First-principles data

When a (001)-oriented SrIrO3/P4mm-PbZr0.5Ti0.5O3/SrIrO3 heterostructure with SrO-terminated electrodes under short-circuit boundary conditions (17 cation planes thick, ending in (Zr,Ti)O2, ordered alloy, cubic perovskite SrIrO3 strained to fit the film, abrupt single-domain model, at the interface that the polarization points away from) is calculated with r2SCAN+rVV10 (remark: not checked against measurements), the Zr(film)–O(electrode) contacts per unit interface area is 3.1 per nm², the closest Zr(film)···O(electrode) contact is 2.20 Å, the average length of interfacial contacts between Zr atoms of the film and O atoms of the electrode is 2.20 Å, the Ti(film)–O(electrode) contacts per unit interface area is 3.1 per nm², the closest Ti(film)···O(electrode) contact is 2.32 Å and the average length of interfacial contacts between Ti atoms of the film and O atoms of the electrode is 2.32 Å.
When a shorted FeCAP made of (001)-oriented Pca21 Hf0.5Zr0.5O2 and (100)-oriented, oxygen-terminated IrO2 electrodes (8 cation planes thick, ordered alloy, rutile IrO2 strained to fit the film, abrupt single-domain model, polarization counted from cubic fluorite, at the interface that the polarization points toward) is calculated with r2SCAN+rVV10 (remark: not checked against measurements; the film became distorted at an interface; the film reconstructed here), the Zr(film)–O(electrode) contacts per unit interface area is 6.3 per nm², the closest Zr(film)···O(electrode) contact is 2.07 Å, the average length of interfacial contacts between Zr atoms of the film and O atoms of the electrode is 2.25 Å, the Hf(film)–Ir(electrode) contacts per unit interface area is 6.3 per nm², the closest Hf(film)···Ir(electrode) contact is 2.68 Å and the average length of interfacial contacts between Hf atoms of the film and Ir atoms of the electrode is 3.24 Å.